Calculated properties

cubic TiC (100) on an orthorhombic BaZnOS (010) substrate
functional: r²SCAN+rVV10
minimum interfacial distance: 2.62 Å
interface dipole Δ: 0.271 eV

cubic Fe (111) on a β-BaO2H2 (001) substrate
functional: r²SCAN+rVV10
minimum interfacial distance: 2.03 Å
interface dipole Δ: 2.99 eV

Co2Si-type Ni2Ge (001) on a rhombohedral MgAl2Se4 (0001) substrate
functional: r²SCAN+rVV10
minimum interfacial distance: 2.37 Å
interface dipole Δ: 0.936 eV

orthorhombic CaTi2O4 (001) on a tetragonal SnO2 (100) substrate
functional: r²SCAN+rVV10
minimum interfacial distance: 1.94 Å
interface dipole Δ: -2.92 eV

Cmcm ScGe(001) on Cmcm Ta3N5(001)
functional: r²SCAN+rVV10
minimum interfacial distance: 2.12 Å
interface dipole Δ: -0.0394 eV

hexagonal NbN (10-10) on a monoclinic TiS3 (001) substrate
functional: r²SCAN+rVV10
minimum interfacial distance: 3.18 Å
interface dipole Δ: 0.249 eV

tetragonal Ba2Nb5O9 (001) on a cubic Rb2O (111) substrate
functional: r²SCAN+rVV10
minimum interfacial distance: 1.87 Å
interface dipole Δ: 2.47 eV

Fm-3m NiSi2(110) on Ia-3 Dy2O3(110)
functional: r²SCAN+rVV10
minimum interfacial distance: 1.71 Å
interface dipole Δ: 2.24 eV

hexagonal BN (0001) on a cubic BAs (111)B substrate
functional: r²SCAN+rVV10
minimum interfacial distance: 3.52 Å

hexagonal PtSn (10-11) on a rhombohedral TlErS2 (0001) substrate
functional: r²SCAN+rVV10
minimum interfacial distance: 2.74 Å
interface dipole Δ: 0.819 eV

L12 TmIn3 (111) on an orthorhombic InGaN2 (010) [wurtzite (10-10)] substrate
functional: r²SCAN+rVV10
minimum interfacial distance: 2.18 Å
interface dipole Δ: -0.113 eV

hexagonal WC (10-10) on a rhombohedral BaNiF6 (11-20) substrate
functional: r²SCAN+rVV10
minimum interfacial distance: 1.44 Å
interface dipole Δ: -1.56 eV

trigonal TiSe2 (0001) on a B1 NaI (100) substrate
functional: r²SCAN+rVV10
minimum interfacial distance: 3.70 Å
interface dipole Δ: 0.137 eV

cubic Ir (100) on a hexagonal GaN (11-20) substrate
functional: r²SCAN+rVV10
minimum interfacial distance: 2.12 Å
interface dipole Δ: 0.837 eV

tetragonal FePt (101) on a trigonal SiO2 (10-10) substrate
functional: r²SCAN+rVV10
minimum interfacial distance: 1.84 Å

P42/mnm CrO2(100) on Fm-3m CaS(100)
functional: r²SCAN+rVV10
minimum interfacial distance: 2.32 Å
interface dipole Δ: 1.49 eV

cubic MgAg (100) on an orthorhombic Ca2SiO4 (100) substrate
functional: r²SCAN+rVV10
minimum interfacial distance: 2.11 Å
interface dipole Δ: 2.72 eV

α-Al (111) on a monoclinic SrBi2O4 (100) substrate, fit 2
functional: r²SCAN+rVV10
minimum interfacial distance: 1.82 Å
interface dipole Δ: 1.46 eV

orthorhombic TaNi3 (001) on a tetragonal BiOF (001) substrate
functional: r²SCAN+rVV10
minimum interfacial distance: 2.10 Å
interface dipole Δ: 0.868 eV

I41/amd Mo2N(001) on P63/mmc GaS(0001)
functional: r²SCAN+rVV10
minimum interfacial distance: 2.51 Å
interface dipole Δ: -0.423 eV

anti-ThCr2Si2-type La2BiO2 (101) on a cubic InP (110) substrate
functional: r²SCAN+rVV10
minimum interfacial distance: 2.26 Å
interface dipole Δ: -3.19 eV

face-centered cubic Ac (100) on a tetragonal AgIn5Se8 (001) substrate
functional: r²SCAN+rVV10
minimum interfacial distance: 2.95 Å
interface dipole Δ: -2.79 eV

cubic NbN (100) on a hexagonal YCuO2 (11-22) substrate
functional: r²SCAN+rVV10
minimum interfacial distance: 2.12 Å
interface dipole Δ: 1.02 eV

orthorhombic Ta5B6 (010) on an orthorhombic Ag2O3 (110) substrate
functional: r²SCAN+rVV10
minimum interfacial distance: 1.26 Å